Calculated properties

At the r2SCAN level, TiTa2Nb2 (C2/m, #12) shows a N(E_F) of 1.55 per eV per atom.
At the r2SCAN+rVV10 level, TlSrNbS4 (P2_1/m, #11) shows a closest Nb–S contact distance of 2.27 Å, a closest Sr–S contact distance of 3.01 Å and a closest Tl–S contact distance of 3.24 Å.
At the r2SCAN level, Ba2PdPt3 (R-3m, #166) shows an elastic constant C11 of 170 GPa, an elastic constant C12 of 82.9 GPa, an elastic constant C13 of 75.8 GPa, an elastic constant C33 of 153 GPa, an elastic constant C44 of 32.5 GPa and an elastic constant C14 of 6.0 GPa.
According to r2SCAN+rVV10, Ba3Pd4Bi4 (Pmmm, #47) has a 6p orbital population per Bi atom (occupied states) of 3.9 and a normalized first moment of the occupied Bi 6p projected density of states about E_F of -2.54 eV.
According to r2SCAN+rVV10, Ba2BePuS5 (Cmc2_1, #36) has a formation enthalpy of -2.0 eV/atom.
According to r2SCAN, Lu2Ge2O7 (C2/m, #12) has a shear modulus G of 55.7 GPa, a Young's modulus E of 148 GPa, a ν of 0.33, a crystal density of 6.76 g/cm^3, a bulk modulus (K) of 139 GPa and a universal elastic anisotropy index of 0.96.
At the r2SCAN level, Pr3UO6Cl3 (P6_3/m, #176) shows a ratio of bulk to shear moduli (K/G) of 1.98, a v_l of 4.81 km s⁻¹, a transverse elastic wave velocity v_t of 2.64 km s⁻¹, an average sound velocity of 2.94 km s⁻¹, a characteristic Debye temperature Θ of 343 K and a minimum lattice thermal conductivity κ_min of 0.86 W m⁻¹ K⁻¹.
According to r2SCAN+rVV10, MoTeS (R3m) has a pressure coefficient of the band gap dE_g/dP of -66.3 meV/GPa, a theoretical band-gap deformation potential dE_g/d ln V of 2.75 eV, a theoretical a_V (lowest direct gap) of -0.73 eV and a bulk modulus (K) of 41.4 GPa.
According to r2SCAN+U, Tl2InVF6 (P-1, #2) has a V_zz at the V nucleus of -9.22 ×10²¹ V/m², a (V_xx − V_yy)/V_zz at the V site of 0.13, an unsigned quadrupole coupling constant (QCC) of V of 11.6 MHz and a highest V NQR frequency of 2.48 MHz.
According to r2SCAN, SrCu2GaS4 (I-42m, #121) has an unsigned quadrupole coupling constant (QCC) of Cu of 8.83 MHz, a highest Cu NQR frequency of 4.41 MHz, a V_zz at the Ga nucleus of -0.62 ×10²¹ V/m², a (V_xx − V_yy)/V_zz at the Ga site of 0.00, an unsigned quadrupole coupling constant (QCC) of Ga of 2.56 MHz and a highest Ga NQR frequency of 1.28 MHz.
At the r2SCAN level, Ba2MgGa4Ge3 (P-4m2, #115) shows an ε_2^inter(0.5 eV) of 47, an ε_2^inter(0.75 eV) of 34, an ε_2^inter(1 eV) of 31, an ε_2^inter(1.25 eV) of 29, an ε_2^inter(1.5 eV) of 32 and an ε_2^inter(2 eV) of 22.
According to r2SCAN+rVV10, CsLaS2 (R-3m, #166) has an average Bader volume of Cs of 37.8 Å³, an average Bader volume of La of 21.7 Å³ and an average Bader volume of S of 34.9 Å³.
According to r2SCAN, Na2PtS2 (Cmc2_1, #36) has a bulk modulus of 45 GPa.
According to r2SCAN, BaCa2YAu4 (R-3m, #166) has a closest Y–Au contact distance of 2.94 Å, a closest Ca–Au contact distance of 3.04 Å and a closest Ba–Au contact distance of 3.40 Å.
At the r2SCAN level, Mg3Ni4Sn2 (P-3m1, #164) shows an ε_2^inter(3 eV) of 15 and an ε_2^inter(5 eV) of 9.4.
At the r2SCAN level, ordered Hf0.25Zr0.75P (P3m1, #156) shows a theoretical band gap in the presence of spin-orbit coupling of 0.00 eV.
At the r2SCAN level, PtGaAl4 (I41/amd) shows a Pt 5d partial density of states at the Fermi level per eV per Pt atom of 0.058, a Ga 4s partial density of states at the Fermi level per eV per Ga atom of 0.022, a Ga 4p partial density of states at the Fermi level per eV per Ga atom of 0.26 and an Al 3p partial density of states at the Fermi level per eV per Al atom of 0.20.
According to r2SCAN, Pt3Bi2Sb (Cmcm, #63) has an ε_2^inter(3 eV) of 10 and an ε_2^inter(5 eV) of 7.7.
According to r2SCAN+rVV10, C14H14O7Zn (P21) has a ratio of bulk to shear moduli (K/G) of 2.36, a v_l of 4.21 km s⁻¹, a transverse elastic wave velocity v_t of 2.19 km s⁻¹, an average sound velocity of 2.45 km s⁻¹, a characteristic Debye temperature Θ of 349 K and a minimum lattice thermal conductivity κ_min of 1.1 W m⁻¹ K⁻¹.
According to r2SCAN+rVV10, La2BiSe (R-3m, #166) has an ε_2^inter(3 eV) of 9.3 and an ε_2^inter(5 eV) of 8.3.
According to r2SCAN, MnAl10 (Fd-3m) has an avg. Bader charge (Mn) of -2.29 e and an avg. Bader charge (Al) of 0.23 e.
At the r2SCAN+rVV10 level, YAgUS4 (Imma) shows a ρλ figure of merit along the worst transport axis of 688 ×10⁻¹⁶ Ω m² and a current spin polarisation P of 100 %.
According to r2SCAN, LaPd5As (P4/mmm) has an elastic constant C11 of 171 GPa, an elastic constant C12 of 121 GPa, an elastic constant C13 of 99.3 GPa, an elastic constant C33 of 183 GPa, an elastic constant C44 of 28.9 GPa and an elastic constant C66 of 40.3 GPa.
At the r2SCAN level, RbLiHfF6 (P-31c, #163) shows a DOS effective mass m_d* of the conduction band of 0.62 m0, a N_c at 300 K of 1.2e+19 cm⁻³, an energy offset of the second conduction band from the first of 0.40 eV, a valence-band hole effective mass of 21 m0, an effective hole mass for density of states calculations of 26 m0 and a N_V (300 K) of 3.4e+21 cm⁻³.
According to r2SCAN, La2AgC2 (C2/c, #15) has a theoretical energy band gap of 0.0 eV.
According to r2SCAN+rVV10, C26H32N10NiS2 (P-1) has a volume of 10 Å3/atom.
At the r2SCAN level, MgPd5Al6 (Cmmm, #65) shows an ε_2^inter(3 eV) of 11 and an ε_2^inter(5 eV) of 6.1.
According to r2SCAN, YIr2Ga3 (Cmcm, #63) has an ε_2^inter(3 eV) of 9.0 and an ε_2^inter(5 eV) of 11.
According to r2SCAN+rVV10, Cs2Tb2NpSe6 (C2/m) has a volume of 35 Å3/atom.
At the r2SCAN level, La4YAu5 (P4/mmm, #123) shows a λ_dip (reflectance) of 690 nm and a reflectance at the dip of 56 %.
At the r2SCAN level, Zn7Ga3 (C2/m, #12) shows a N(E_F) of 0.22 per eV per atom.
According to r2SCAN+U, NbVO4 (P2/c, #13) has a formation enthalpy of -2.8 eV/atom.